Calculated properties

* surface reaction of adsorbed AlH3Cl with adsorbed Cu, giving adsorbed AlH2Cl and CuH, on the mixed Al/Cu-terminated (001) face of η2-CuAl with axes ordered b < c < a: harmonic transition-state theory on RPBE//rev-vdW-DF2 (remark: no saddle was found on the path) log10 of the forward rate constant in s⁻¹ (200 °C, per site at unit coverages) 6.4, log10 of the forward rate constant in s⁻¹ (300 °C, per site at unit coverages) 7.6, log10 of the forward rate constant in s⁻¹ (400 °C, per site at unit coverages) 8.4, log10 of the backward rate constant in s⁻¹ (300 °C, per site at unit coverages) 4.5